First-principles data

According to HSE, ScCu4Cd [F-43m, cubic] has a volume per atom of 14.7 A^3/atom.

At the GGA-PBEsol level, V3Si5Ge [C2, monoclinic] shows a formation energy per atom of -0.52 eV/atom.

According to HSE06+D3(BJ), In2Si4O11 [P-1] (remark: doubtful) has a hole conductivity effective mass (directional harmonic mean) of 5.999 m_e.

At the GGA-PBEsol level, MgHg2ZnO4 [Cm, monoclinic] shows a calculated band gap of 0.00 eV.

According to r²SCAN, Sc2HfInC [P4/mmm, tetragonal] (+1.5% axial strain along [110] at fixed cross-section) has a nearest-neighbor distance averaged over all atoms of 2.453 Å, a distance from indium to the closest atom in its first coordination shell of 3.198 Å and a distance from indium to the furthest atom in its first coordination sphere of 3.246 Å.

At the HSE level, RbLaSeTe [R3m, rhombohedral] (constrained to the CsLaSeTe lattice) shows a calculated minimum direct band gap of 2.991 eV.

According to r²SCAN, AgLaPtAu [R3m, rhombohedral] has a volume per atom of 22.4 A^3/atom.

According to HSE, Lu2NiZn [Amm2, orthorhombic] has an electronic DOS in a window of about ±0.2 eV centered on the Fermi energy of 0.610 states/eV per atom and an average band velocity magnitude at EF of 4.155 10⁵ m/s.